Computed values

We ran transition-state theory on rev-vdW-DF2//r2SCAN+rVV10 on the ligand transfer F* + Si(CH3)4 → CH3* + SiF(CH3)3, which hands CH3 to a top Zr atom (originally bonded to 6 F) on β-ZrF4 (-111) facet (1.80 nm² supercell) (remark: r2SCAN+rVV10 missed its lab check on barriers) and found that its log10 of the rate coefficient in s⁻¹ for crossing the activation barrier from the adsorbed state, 150 °C is -10.9, its log10 of the rate coefficient in s⁻¹ for crossing the activation barrier from the adsorbed state, 250 °C is -6.7 and its log10 of the rate coefficient in s⁻¹ for crossing the activation barrier from the adsorbed state, 350 °C is -3.8. When CaF2-type PtAl2 (after r2SCAN structural relaxation) is calculated with hybrid DFT (HSE06), the ρ₀λ product (constant mean free path approximation) is 8.14 ×10⁻¹⁶ Ω m². We ran DFT (r2SCAN) on a Zn-for-Ga substitution adjacent to H at an interstitial site in beta-Ga2O3 in C2/m (q = 0, 4-fold coordinated Ga site, host Ga–O bond lengths 1.84–1.87 Å) and found that its ⟨q_Bader⟩ over 2 O atoms at 2.9 Å from the defect centre is -1.31 e, its Bader charge of one Ga atom 2.9 Å from the defect center is 1.99 e, its Bader charge of one Ga atom 3.0 Å from the defect center is 1.90 e, its Bader charge of one O atom 3.6 Å from the defect center is -1.31 e, its Bader charge of one Ga atom 3.7 Å from the defect center is 1.90 e and its Bader charge of one Ga atom 3.8 Å from the defect center is 1.90 e. We ran rev-vdW-DF2 on splitting of chemisorbed RuCl4 into adsorbed RuCl3 and a chlorine adatom on Al-terminated RuAl(100) (remark: this method puts whole depositions too far uphill; a bond is so stretched that an adsorbate may be little more than its pieces) and found that its reaction energy for separately adsorbed reactants and products is -0.22 eV. When an O atom (bonded to 2 Ga and 1 Zn; 3.02 Å from the defect) at interstitial H (charge +1; as a hydroxyl; nearest metals Ga at 2.4 Å, Zn at 2.6 Å, Ga at 2.6 Å, Ga at 3.1 Å and Zn at 3.1 Å) in glassy InGaZnO4 is calculated with DFT (r2SCAN) (remark: not checked against measurements; a learned potential made the glass; without the cell's charged background, about 0.2 eV higher per unit of positive charge; with the core hole its sign may differ), the O 1s binding energy shift in the initial-state approximation, relative to the O mean in the pristine film is 0.20 eV and the initial-state contribution to the O 1s binding energy shift, referenced to the same atom with no defect present is 0.16 eV. When a C atom (in C2H6N; bonded to 3 H and N; one of 2 alike) of reacted Ta(NMe2)5 (split into C8H24N4Ta (on Al and O) and C2H6N (on Al)) on clean α-Al2O3(0001) surface (surface concentration Γ = 0.73 nm⁻²) is calculated with r2SCAN+rVV10 (remark: other products may be lower), the smallest bonded C–H distance is 1.09 Å, the largest bonded C–H distance is 1.11 Å, the d(C–N) is 1.44 Å and the height h above the top non-H atom of the adsorbate-free slab is 3.0 Å. We ran DFT-PBEsol on a perovskite SrTiO3 supercell of 4 formula units with 1 Ti replaced by Y and 1 H added interstitially (most favorable arrangement found, cell and ions relaxed, space group P1, referred to pseudo-cubic axes a ≤ b ≤ c) (remark: the same calculation in r2SCAN+rVV10 missed its lab check; the cell is polar, so this may be a frozen ferroelectric's response; omits the quantum motion that keeps real SrTiO3 non-polar) and found that its soft-mode frequency along the a axis is 90 cm-1, its frequency of the b-polarised soft phonon is 110 cm-1, its soft-mode frequency along the c axis is 166 cm-1, its soft-mode share of the a-axis lattice permittivity is 0.23, its Δε_soft/ε_ion along b is 0.39 and its soft-mode fraction of the ionic dielectric constant along c is 0.17. We ran ωB97M-V//ωB97X-D3(BJ) on gaseous Hf(NMe2) (name: (dimethylamido)hafnium) and found that its Hf 5d AO contribution to the ionized MO (vertical ionization) is 88 %, its ionized-orbital character not attributable to occupied free-atom shells (vertical ionization) is 9 % and its RMS radius of the orbital vacated by vertical ionization is 1.4 Å.